{"compound": "HfSnF6", "space_group": "C2/m", "method": "r²SCAN", "r2SCAN band gap without spin-orbit coupling [eV]": 4.94}